Simulation summary

Calculations on fluorite-type CoSi2 in Fm-3m (+4.5% shear strain between [110] and [001]) with r2SCAN (remark: without LO-TO splitting) yield a highest Γ-point phonon frequency of 360 cm^-1.

Calculations on L12 Pt3Fe with PBEsol (remark: not the ground state) yield a lowest Γ-point phonon frequency excluding acoustic modes (imaginary reported as negative) of 109.6 cm^-1.

With TM, we obtain for Zn3V in Cmcm, #63 a calculated energy band gap of 0.00 eV.

Calculations on Ni3Nb in Pm-3m, #221 with MS2 yield a net magnetization of 0.23 μB per atom.

With PBEsol, we obtain for Na2LaYSe4 in P2/m a bulk modulus B of 38 GPa.

Calculations on GaInP2 in P3m1, #156 (uniaxially strained by -2.25% along [1-100]) with r2SCAN yield an energy relative to the unstrained structure of 4.220 meV/atom and a uniaxial normal stress (compression negative) of -2.557 GPa.

With PBEsol, we obtain for Ti3Ru2CoAl3 in P-62m a near-Fermi-level density of states (DOS, window half-width ≈ 0.2 eV) of 0.712 states/eV per atom, a Hill shear modulus of 62.19 GPa, a Young's modulus (Voigt–Reuss–Hill average) of 166.6 GPa, an elastic modulus C11 of 262.7 GPa, an elastic modulus C12 of 148.1 GPa and an elastic modulus C13 of 127.4 GPa.

With AM05, we obtain for AlNiPtCo2Si in I212121, #24 (-1% biaxial strain parallel to (100)) a near-Fermi-level density of states (DOS, window half-width ≈ 0.4 eV) of 0.997 states/eV per atom.

With PBEsol, we obtain for Pb3HgS3Se in Pmmm, #47 an atomic volume of 25.0 A^3/atom.

Calculations on PbTiZrS2 in Cmcm, #63 with LDA yield an atomic volume of 19.7 A^3/atom.

With HSE06+D3(BJ), we obtain for Bi4Te4SeS in P2/m, #10 a harmonic mean of the directional hole effective masses of 0.086 mₑ, a Hill shear modulus of 27.50 GPa, a Young's modulus (Voigt–Reuss–Hill average) of 68.09 GPa, a highest phonon frequency at q = 0 for the cell used in the calculation of 192.3 cm^-1, a ΔH_mix relative to Bi2Te2Se (R-3m) and Bi2Te2S (R-3m) of 2.440 meV/atom and a Hill-averaged Poisson ratio of 0.238.

With HSE06, we obtain for TiZr2S3Se3 in P3m1, #156 a calculated energy band gap of 0.93 eV.